Calculated properties

## O interstitial at the SiO₂/Si₀.₅Ge₀.₅(001) interface (Si₀.₅Ge₀.₅ strained to Si), depth 1.7 Å in Si₀.₅Ge₀.₅ (interface 1), 2-fold Si coordination for q = 0, 3-fold for q = -2
TASK results
remark: one site in one model; a metastable level in HSE06; its depth differs with its charge; the same calculation in HSE06 missed its lab check
(-1/-2) charge transition level above the VBM of Si₀.₅Ge₀.₅: 0.38 eV

## Ge vacancy with added 3 H near the interface of pseudomorphic Si0.5Ge0.5 on Si(001), 3.5 Å deep in Si₀.₅Ge₀.₅, measured from interface 1
HSE results
remark: one site in one model; one charge is only metastable; this method missed its lab check
(+1/0) charge transition level above the VBM of Si₀.₅Ge₀.₅: -0.16 eV